Computed values

Task: estimate the harmonic transition-state theory on r2SCAN+rVV10//rev-vdW-DF2 result for the elementary step SiClI2* → SiI2* + Cl* on the Si-terminated (210) surface of HfSi (cell with b < c < a) (remark: the same calculation in rev-vdW-DF2 missed its lab check on barriers; only an estimate, as no saddle converged).
Answer: log10 of the forward rate constant in s⁻¹ at 200 °C 10.1, log10 of the forward rate constant in s⁻¹ at 300 °C 10.5, log10 of the forward rate constant in s⁻¹ at 400 °C 10.8 and log10 of the site-normalized backward rate constant in s⁻¹ at unit coverages, 300 °C 5.9

Q: What does PBEsol on r2SCAN+rVV10 geometries give for a polar Pca2_1 HfO2(111) slab between the (0001) faces of two ruthenium electrodes shorted together (6 cation planes thick, hcp Ru strained to fit the film, abrupt single-domain model, polarization counted from cubic fluorite, with 1/2 O removed and 1/2 F added for each outermost cation at its top interface, polarized toward the top interface) (remark: not checked against measurements)?
A: The top-interface CBO shift from the stoichiometric-interface value is -0.10 eV.

Q: What does r²SCAN give for Al on Ga's site next to Sn on Ga's site in β-Ga2O3 (space group C2/m) (charge +1, on the Ga site with 6 O at 1.94 to 2.07 Å, atom: O with 2 Ga at 1.90 to 2.07 Å, 1 Al at 2.05 Å and 1 Sn at 2.11 Å, 2.1 Å from the defect)?
A: The ground-state q_Bader(O) is -1.37 e and the change in O Bader charge relative to the perfect crystal is -0.06 e.

Q: What does r2SCAN+rVV10 give for a single Cr adatom on Ir(100) (remark: functionals disagree on its spin)?
A: The distance to the closest Ir atom at the transition state for the easiest surface hop is 2.47 Å, the adatom z coordinate at the saddle point of the easiest hop, with the clean surface's topmost atom at z = 0 is 2.05 Å, the Bader charge at the transition state of the lowest-barrier hop is 0.80 e and the adatom spin moment magnitude (Hirshfeld) at the lowest-barrier hopping saddle point is 4.10 Bohr magnetons.

Q: What does rev-vdW-DF2 give for the reaction HCHO* → HCO* + H* on Mo(110) precovered with 2.3 acac per nm² (1.75 nm² cell, acac: acetylacetonate) (remark: the layer has a lower arrangement that the search missed)?
A: The C-H bond length in the transition state (breaking bond) is 1.54 Å, the magnitude of the imaginary vibrational wavenumber at the saddle point, slab kept rigid is 958 1/cm, the q_ads(TS), net Bader charge is -1.05 e and the ΔZPE‡ (forward) is -0.12 eV.

Q: What does r2SCAN+rVV10 give for the reaction In-O + NH3 → In-NH2 + H-O of one molecule with one In-O bond in non-crystalline InGaZnO4 (at one 2.13 Å bond picked as typical, with the attacked In bonded to 5 O, and the leaving O to 1 Ga, 2 Zn and 1 In at angles of 110°, 114° and 116° to the bond, with the molecule beside it, before it reacts) (remark: a learned potential made the glass; other bonds change too)?
A: The net charge on the attacked In by Bader partitioning is 1.92 e, the QTAIM charge of the leaving O atom is -1.26 e, the Bader charge of the nitrogen from the molecule is -1.38 e and the Bader charge on the transferred H atom is 0.46 e.

Task: estimate the HSE06-D3(BJ)//r2SCAN+rVV10 with a ωB97M-V cluster correction result for the etch step (*O)2SiF2 + H(g) → (*O)SiF2• + *OH (H• breaking the Si-O back bond, from the O side; once the site has reacted with 1 HF) on noncrystalline SiO2 surface with 4.1 OH per 100 Å² (starting coordination of one Si at the site: 2 F at 1.57, 1.58 Å + 2 O at 1.60, 1.61 Å, scissile bond 1.61 Å, A_cell = 1.45 nm²) (remark: not checked against measurements; one patch of a glass that a learned potential made; one site of one small amorphous model; the surface is metastable, as it has a lower form).
Answer: energy of adsorption before reaction (negative = favourable) -0.03 eV

Task: estimate the r²SCAN result for interstitial Rh in amorphous TeO2 (total cell charge +2, mean over cells of the lowest-energy site) (remark: a learned potential made the glass).
Answer: net atomic charge of Rh from Bader analysis 1.06 e and net magnetic moment (spin) 1 Bohr magnetons